First-principles data

amorphous Si3N4 substrate covered with NH2 at 4.3 per nm² and NH at 4.3 per nm², etch step (*N)3Si(OH) + H2O(g) + H2O(g) → (*N)2Si(OH)2 + *NH + H2O(g) (H2O breaking the Si-N back bond, with a second H2O as the proton's relay), central Si with r(Si–O) = 1.65 Å and r(Si–N) = 1.74, 1.75, 1.77 Å before reaction, scissile bond 1.75 Å, A_cell = 1.16 nm²; RPBE//r2SCAN+rVV10 (remark: not checked against measurements; one patch of a glass that a learned potential made; one site of one small amorphous model; the surface is metastable, as it has a lower form); co-adsorption energy of the two reactant molecules (negative if bound): -0.35 eV; overall reaction energy at the best site identified (reactants and products both separated): -0.08 eV
α-cristobalite SiO2(101) with 4.9 single silanols per nm², etch step (*CH2)(*O)2SiF + HF(g) + NH3(g) → (*CH2)(*O)SiF2 + *OH + NH3(g) (HF breaking the Si-O back bond, with NH3 as the proton's relay; CH2 in place of one of the site's O neighbours), 1.63 nm² cell; HSE06-D3(BJ)//r2SCAN+rVV10 with a ωB97M-V cluster correction (remark: not checked against measurements; a proton is already shared or passed in the adsorbed state); co-adsorption energy of the two reactant molecules (negative if bound): -1.76 eV
non-crystalline Si2N2O with functional groups at areal densities of 1.7 nm⁻² (NH2), 3.4 nm⁻² (OH) and 3.4 nm⁻² (NH), etch step (*O)Si(OH)3 + H2O(g) + H2O(g) → *OH + H2O(g) + Si(OH)4(g) (H2O breaking the last Si-O back bond, with a second H2O as the proton's relay; once the site has reacted with 2 H2O), at the Si atom initially coordinated to four O atoms at 1.62, 1.63, 1.63 and 1.68 Å, breaking the 1.68 Å bond, 1.18 nm² supercell; r2SCAN+rVV10 (remark: not checked against measurements; one patch of a glass that a learned potential made; one site of one small amorphous model; the surface is metastable, as it has a lower form); co-adsorption energy of the two reactant molecules (negative if bound): -1.50 eV